First-principles data

Ni2AuCu8, (001) film, about 11 Å thick (on the ordered crystal's own axes), with Pt for the outermost Cu; DFT-r2SCAN; WF 4.9 eV
YbRu2Si2, (100) film, about 8 Å thick; DFT-PBEsol; WF 4.4 eV
(110) MgScZr2 surface [Pmm2], film 5.1 angstroms in thickness; DFT-HSE06; WF 3.6 eV
MgPtPdGe [F-43m], (110) surface, 4.4 Å film; DFT-PBEsol; WF 4.1 eV
BaSrRhO3 [C2/m], (100) surface, 19.6 Å film; HSE12s (remark: doubtful); WF 3.1 eV
(010) Ca2PtAu surface [Amm2], film 7.8 angstroms in thickness; DFT-PBEsol; WF 3.0 eV
(101) CaTaGe surface [P4/nmm], film 7.2 angstroms in thickness; r2SCAN+SOC; WF 2.3 eV
NbRh3 [Pm-3m], (111) surface, 8.9 Å film; DFT (LDA); WF 5.3 eV
(11-20) Co2Ni7 surface [P-31m], film 6.4 angstroms in thickness; HSE12 (remark: doubtful: the run may have ended in a false, metastable or unconverged electronic or spin state); WF 4.0 eV
(110) SrCa2Al surface [P4/mmm], film 10.7 angstroms in thickness; DFT-PBEsol; WF 2.8 eV
(11-20) Ti4BiN2S surface [P-6m2], film 6.4 angstroms in thickness; r2SCAN+SOC; WF 3.8 eV
(10-10) Co2Ga2Ge surface [P-3m1], film 13.7 angstroms in thickness; DFT-PBEsol; WF 4.6 eV
(110) ordered TaW0.5Mo0.5 surface [P4mm], film 6.8 angstroms in thickness; v2-sregTM; WF 4.8 eV
(001) Mg5Rh6Cu surface [Immm], film 13.0 angstroms in thickness; DFT-HSE06; WF 4.3 eV
(110) EuHg surface [Pm-3m], film 8.1 angstroms in thickness; DFT-PBEsol; WF 3.0 eV
NbPt3, (100) slab, roughly 9 Å in thickness, outermost Pt sites occupied by Au; HSE03; WF 5.1 eV
PdAu6In2 [C2/m], (010) surface, 6.2 Å film; DFT-PBEsol; WF 4.8 eV
(010) Zr3Ni2Si4 surface [C2/m], film 7.8 angstroms in thickness; r2SCAN+rVV10; WF 4.4 eV
HfZrTiTe6 [Cm], free-standing 2D crystal, 1L nanosheet; HSE06+D3(BJ); WF 4.8 eV
(10-10) Ca6Pd2Ge surface [P-62m], film 20.1 angstroms in thickness; DFT-r2SCAN; WF 2.7 eV
(10-10) CoIn surface [P6/mmm], film 10.4 angstroms in thickness; DFT-r2SCAN; WF 4.4 eV
(100) NaO3 surface [Imm2], film 9.3 angstroms in thickness; DFT-HSE06 (remark: doubtful: the cells may differ in a second way, such as a distortion that only some of them made, so their differences needn't come from the stated change); WF 5.6 eV
MgGa [Cmcm], (010) surface, 9.8 Å film; TM; WF 3.7 eV
Rh5Ge3, (100) film, about 14 Å thick, with Au for the outermost Rh; optPBE-vdW; WF 4.8 eV